compound	system	functional	remark	Ea of defect diffusion in charge state +1, 100–400 °C [eV]	log10 of the diffusion pre-exponential factor D0 in cm²/s, charge state +1, 100 to 400 °C
interstitial H in amorphous In-Si oxide (In:Si = 14:1)	152-atom sample no. 6	HSE06 (relaxed in HSE06) + transition-state theory with r2SCAN prefactors	a learned potential made the glass; the activation energy is too high, to judge by measurements on In-Ga-Zn oxides	1.31	-1.1
H interstitial in amorphous In-Sn-Zn-O (In:Sn:Zn = 3:1:2)	145-atom sample no. 2	HISS + transition-state theory with r2SCAN prefactors	a learned potential made the glass; the activation energy is too high, to judge by measurements on In-Ga-Zn oxides	1.01	-2.3
H interstitial in amorphous In-W-Zn-O (In:W:Zn = 3:1:2)	155-atom sample no. 2	HISS + transition-state theory with r2SCAN prefactors	a learned potential made the glass; the activation energy is too high, to judge by measurements on In-Ga-Zn oxides	1.10	-1.6
H interstitial in amorphous In-Ga-Zn-O (In:Ga:Zn = 2:1:1)	171-atom sample no. 7	HISS + transition-state theory with r2SCAN prefactors	a learned potential made the glass; the activation energy is too high, to judge by measurements	1.03	-1.7